We ran ωB97M-V//r2SCAN+rVV10 on GaEt3 adsorbed on Si(110), with one H on each top Si atom (intact molecule, surface coverage 0.80 nm^-2) (remark: not checked against measurements) and found that its adsorption energy E_ads (negative = exothermic) is -0.68 eV.
When a substitutional Zn impurity at the O site (ZnO) in iridium oxide (P4_2/mnm) is calculated with RPBE on r2SCAN geometries (remark: not checked against measurements), the E_sol(Zn) vs. bulk Zn and O2 is 3.85 eV.
When SnSSe stacked AbC BaC on a PtSe2 layer, its S side down and Se side up (S-Sn-Se) (stacking order: bottom → top, anions: uppercase, in-plane lattices: strained to match) is calculated with HSE06 on r2SCAN+rVV10 geometries (remark: not checked against measurements), the VBM relative to the vacuum level above (at 0.33 of the way from Γ to K) is -5.875 eV, the VBM weight on layer 1 from the bottom is 89 %, the VBM weight on layer 2 from the bottom is 11 %, the conduction band minimum at M relative to the top vacuum level is -4.832 eV, the contribution of layer 1 from the bottom to the conduction band minimum is 4 % and the contribution of layer 2 from the bottom to the conduction band minimum is 96 %.
We ran r2SCAN+rVV10 on a C atom (bonded to H and 2 C, and to 3 Co of the surface) of intact adsorbed Pt(MeCp)Me3 on bare Co(0001) slab (θ = 1.19 nm⁻²) (remark: at best metastable, as a reacted form is lower) and found that its C–H bond length is 1.12 Å, its bond length d(C-C) is 1.47 Å, its length of the shortest bond from carbon to surface cobalt is 2.24 Å, its d_max(C–Co) to the surface is 2.34 Å and its perpendicular height above the outermost heavy atom of the adsorbate-free substrate is 1.9 Å.
When sphalerite-type AlN with B and Y occupying 4.17% and 4.17% of the cation sublattice, respectively (zero stress, one Al44B2Y2N48 special quasirandom structure (SQS)) is calculated with r2SCAN+rVV10, the ECN of Al is 4.0, the average bond length of Al is 1.893 Å, the ECN of Y is 4.0, the average bond length of Y is 2.170 Å, the ECN of B is 3.9 and the average bond length of B is 1.675 Å.
We ran PBEsol ΔSCF on HSE06 geometries on a Zr atom (bonded to 7 O at 2.06 to 2.28 Å; 3.3 Å from the defect's centre; 4.9 Å into the amorphous ZrO2 from the other interface) at interstitial H (charge +1; 5.1 Å into the amorphous ZrO2 from the interface) in a stack of a-ZrO2-coated a-Al2O3 (remark: atoms' shifts narrowly missed their lab check; one small model of the interface; includes a wider rearrangement of the stack) and found that its Zr 3d core-level shift with respect to the mean binding energy in the interior of a-ZrO2 without the defect is -0.11 eV, its initial-state term of the Zr 3d XPS chemical shift, measured from the mean peak position within the amorphous ZrO2 layer of the model without the defect is -0.10 eV and its final-state term in ΔE_B(Zr 3d), taking the interior mean of the defect-free amorphous ZrO2 as zero is -0.01 eV.
When the reaction Si-H + HCl → Si-Cl + H2 of one molecule with one Si-H bond in amorphous SiCN:H with a hydrogen content of 21 at.% (simulation cell Si46N32C26H28) (at one 1.49 Å bond picked for a low transition state and for a low product, with the attacked Si bonded to 1 H, 2 N and 1 C, and the leaving H to 1 Si) is calculated with r2SCAN on r2SCAN+rVV10 geometries (remark: barely checked against measurements; the glass is a bond-switching model; this glass's gap and easiest reactions may be those of defects; probably about 0.2 eV too low, to judge by coupled cluster on molecules), the transition state energy E_TS (referenced to the free gas and pristine glass) is 1.11 eV and the barrier to reaction from the molecule's energetically most favourable state beside the bond is 1.06 eV.
When OH/H-terminated GaN(10-10) (OH on every top Ga, H on every top N) with 2.0 HCl nm⁻² adsorbed (0.99 nm² supercell) is calculated with r2SCAN+rVV10, the ΔE_vac vs. the unmodified surface (referenced to the potential deep in the slab) is 0.40 eV.
We ran optB88-vdW on rev-vdW-DF2 geometries on an ordered monolayer of the amine C6H7N (R-NH2 → RNH2*, R = phenyl) on bare θ-TaN(0001), ending in Ta (3.84 molecules per nm², 2 per cell) (remark: not checked against measurements; the uncoated surface has a lower, rebuilt form; a ring has leant over, and binds through its carbons) and found that its SAM formation energy per molecule vs the unfunctionalized surface and gas-phase precursor (negative if exothermic) is -2.22 eV.
When a single interstitial Zn atom in a-La2O3 (charge state +2, E_F at midgap, averaged over the lowest-energy site of each cell) is calculated with PBEsol on r2SCAN geometries (remark: not checked against measurements; a learned potential made the glass; the glass settled further in some cells), the solution energy referenced to bulk Zn is -0.34 eV and the E_sol (ref. free Zn atom) is -1.92 eV.
When the reaction Al(CH3)3* → Al(CH3)2* + CH3* on Al/Sc-terminated Al3Sc(111) precovered with 2.5 acac per nm² (2.03 nm² cell, acac: acetylacetonate) is calculated with harmonic transition-state theory on RPBE//rev-vdW-DF2 (remark: the layer rearranges into a higher form than its reference, and a lower one may exist), the log10 of the reverse rate constant in s⁻¹ at 300 °C, per site at unit coverages is 1.3 and the base-10 logarithm of the reaction probability per incident gas molecule at 300 °C, if not blocked by the layer is -15.3.
We ran HSE06 on r2SCAN geometries on an O atom (bonded to 4 In at 2.11 to 2.43 Å) in indium gallium oxide (amorphous, 2 In per 1 Ga) (quenched structure 7, no defects) (remark: such values missed their lab check; a learned potential made the glass) and found that its ¹⁷O quadrupole coupling constant (C_Q) is 2.92 MHz.
We ran binary-encounter-Bethe (BEB) theory on G0W0 levels//ωB97X-D3(BJ) on gaseous CClBr2 (name: dibromochloromethyl radical) (remark: this method missed its lab check) and found that its peak electron-impact total ionization cross section (TICS) is 13.7 Å².
When gaseous VHEt3 (name: triethylhydridovanadium) is calculated with ωB97X-D3(BJ), the maximum C-V-H angle is 114 deg.
When Cu on Zn's site next to Si on Zn's site in wurtzite ZnO (P63mc) (charge +2, spin 1/2, about C1 symmetry, nucleus: Cu with 3 O at 1.88 to 1.89 Å, part of the defect and with the most spin) is calculated with DD-PBE0 on HSE06 geometries, the spin density integrated over the atom's Voronoi cell is 0.753 electrons.
When the reaction OH* + H* → O* + H2(g) (elimination from an adsorbed fragment; the group's H leaves with the other site's H) at two bonded surface atoms (In-OH and N-H) on otherwise clean InN(10-10) (1.61 nm² cell) is calculated with HSE06-D3(BJ)//r2SCAN+rVV10 (remark: not checked against measurements; a spin crossing wasn't calculated; the surface rearranged as it relaxed), the E_act, greatest rise from an energy minimum to a first-order saddle point is 5.33 eV.
We ran PBEsol on HSE06 geometries on a N–Be defect pair (NC–BeC) in carbon (Fd-3m) (charge +1, spin 1, about C3v symmetry, nucleus: Be with 1 N at 1.59 Å and 3 C at 1.71 Å, part of the defect, 1.71 Å from the atom with the most spin) and found that its isotropic hyperfine coupling constant for ⁹Be is 1.22 MHz, its axial hyperfine constant (A∥ − a_iso)/2 of the ⁹Be nucleus is 1.41 MHz, its beryllium-9 nuclear quadrupole coupling constant (NQCC) is -0.33 MHz and its spin density integrated over the atom's Voronoi cell is 0.181 electrons.
We ran r2SCAN+rVV10 on the reaction In-O-H* + InMe3 → In-O-InMe2* + CH4 (next cycle's ligand exchange; following O-H* + InMe3 → O-InMe2* + CH4 and then O-InMe2* + H2O → O-InMe(OH)* + CH4 and then O-InMe(OH)* + H2O → O-In(OH)2* + CH4; the grafted In is bonded to one O and one OH of the surface) on α-cristobalite SiO2(101) with 4.9 single silanols per nm² (1.63 nm² cell) (remark: the reference surface relaxed to a lower form; the starting fragment isn't quite the equation's; charges from the smooth valence density) and found that its Bader atomic charge on the reacting O centre at the saddle point is -1.31 e, its Bader atomic charge on the reacting H centre at the saddle point is 0.56 e, its Bader atomic charge on the reacting In centre at the saddle point is 1.35 e and its Bader atomic charge on the reacting C centre at the saddle point is -0.52 e.
We ran r2SCAN-D4/SMD//B3LYP-D4 with 12 explicit outer waters on the equilibrium [Ca(H2O)8]²⁺ + C2H4O7P2⁴⁻ ⇌ [Ca(C2H4O7P2)(H2O)5]²⁻ + 3 H2O in aqueous solution (ligand, in any protonation state: 1-hydroxyethane-1,1-diphosphonate) (remark: the same calculation in ωB97M-V/SMD missed its lab check; the method's mean absolute error on like measurements is 2.9 log units) and found that its log₁₀ K_bind (25 °C) is 10.8.
We ran r2SCAN+rVV10 on the band of the bend of OH bonded to Hf and La (mixed with the bend of OH bonded to three La; one mode per cell) at the reacting site after the step O-H* + O-HfCl3* → (O)2HfCl2* + HCl (earlier: HfCl4 binds at O-H and loses Cl as HCl) on hydroxylated (0001) surface of hexagonal La2O3 with 10.0 OH groups per square nanometer (1.2 nm² surface cell) (remark: one of several forms of this termination; the product may have lower forms) and found that its share of the assigned vibration in the band is 64 %.
We ran harmonic transition-state theory on RPBE//rev-vdW-DF2 on the reaction Mo(C6H6)2* → Mo(cyclo[CCHCHCHCHCH])(C6H6)* + H* on Si-terminated tetragonal MoSi2(112) precovered with 3.6 N(CH3)2 per nm² (supercell area of 1.65 nm²) (remark: the surface itself rearranges; may be too fast, as any rise to the separated fragments isn't counted; the reactant is unbound in this method, so this means little) and found that its lg(k_fwd/s⁻¹) at 200 °C is -17.1, its lg(k_fwd/s⁻¹) at 300 °C is -12.0 and its lg(k_fwd/s⁻¹) at 400 °C is -8.5.
We ran ωB97M-V/SMD//B3LYP-D4 on the TS3 structure on the W–O cleavage pathway of WO2(OH)-OWO2OH (a molecular model of WO3) reacting with H3PO4 in water (1 further explicit water, etchant at 1 mol/L, a path on which the metal first binds the new group; at this point: W-O breaks) and found that its partial charge on the central W from IAO population analysis is 2.09 e and its IAO atomic charge on the departing O atom is -0.66 e.
We ran rev-vdW-DF2 on the reaction HCOOH* → HCOO* + H* on Ru(0001) precovered with 1.3 DMPD per nm² (1.59 nm² cell, dmpd: 2,4-dimethylpentadienyl) (remark: not checked against measurements) and found that its reaction energy relative to isolated adsorbed species, without coadsorbate interactions is -1.16 eV.
We ran RPBE//rev-vdW-DF2 on Mo(PF3)5 on the Si-terminated (110) surface of Mo5Si3 (remark: the same calculation in rev-vdW-DF2 missed its lab check) and found that its formation energy (reference phases: Mo(s), HF(g), PH3(g), H2(g)) is -5.58 eV.